Calculations on the reaction Si-H* + MoCl5 → Si-Cl* + MoHCl4 on (0001) surface of β-Si$_3$N$_4$ bearing 6.0 Si-H bonds and 6.0 NH groups per square nanometer (1.50 nm² cell, gas at 10 Pa) with transition-state theory on r²SCAN+rVV10 (remark: this method missed its lab check on sticking probabilities; includes a rearrangement of the surface; the adsorbed molecule has a nearly broken bond; with estimated vibrations) yield a Arrhenius activation energy of the reaction from the adsorbed state (250 °C) of 1.22 eV, a log10 of the prefactor of the reaction from the adsorbed state in s⁻¹ (250 °C) of 12.1 and a log10 of the rate constant of the reaction from the adsorbed state in s⁻¹ (250 °C) of 0.3. Calculations on the reaction Co(CO)2* + H2 → Co(CO)(H2)* + CO on TiN(111), with a full layer of O in the places of the next N, and H on one O in three, carrying the product of O-H* + CoCp(CO)2 → O-Co(CO)2* + CpH (0.93 nm² cell, gas at 10 Pa) with transition-state theory on r²SCAN+rVV10 (remark: not checked against measurements; includes a rearrangement of the surface; the precursor's own reaction is doubtful) yield a Arrhenius activation energy of the reaction from the adsorbed state (250 °C) of 1.41 eV, a log10 of the prefactor of the reaction from the adsorbed state in s⁻¹ (250 °C) of 12.7 and a log10 of the rate constant of the reaction from the adsorbed state in s⁻¹ (250 °C) of -0.9. With transition-state theory on r²SCAN+rVV10, we obtain for the reaction C9H13O3Si* + H2O → SiPh(OMe)3 + OH* at a full inhibitor layer of trimethoxy(phenyl)silane (bound by SiPh(OMe)3 → SiC9H13O3* + ½ H2; 1.3 per nm²) on bare W(110) (1.48 nm² cell, gas at 10 Pa) (remark: this method missed its lab check on layers' densities and losses; a higher saddle may lie on the way; crowded by its periodic images; includes a rearrangement of the surface; some of the layer's molecules broke further as it was packed) a Arrhenius activation energy of the reaction from the adsorbed state (250 °C) of 0.75 eV, a log10 of the prefactor of the reaction from the adsorbed state in s⁻¹ (250 °C) of 12.6 and a log10 of the rate constant of the reaction from the adsorbed state in s⁻¹ (250 °C) of 5.4. Calculations on the reaction O-H* + GaCl3 → O-GaCl2* + HCl at a full inhibitor layer of aniline (bound by aniline + OH* → C6H6N* + H2O; 4.2 per nm²), less one molecule per cell, on amorphous HfO$_2$ film surface with an areal OH density of 6.7/nm² (1.19 nm² cell, gas at 10 Pa) with transition-state theory on HSE06-D3(BJ)//r²SCAN+rVV10 (remark: not checked against measurements; one patch of a glass that a learned potential made; with estimated vibrations) yield a Arrhenius activation energy of the reaction from the adsorbed state (250 °C) of 0.58 eV, a log10 of the rate constant of the reaction from the adsorbed state in s⁻¹ (250 °C) of 7.5, a log10 of the reverse rate constant in s⁻¹ (250 °C) of 8.1, a Arrhenius activation energy of desorption of the gaseous product (250 °C) of 0.34 eV, a log10 of the rate constant of desorption of the gaseous product in s⁻¹ (250 °C) of 12.8 and a log10 of the reaction probability per collision (250 °C) of 0.0.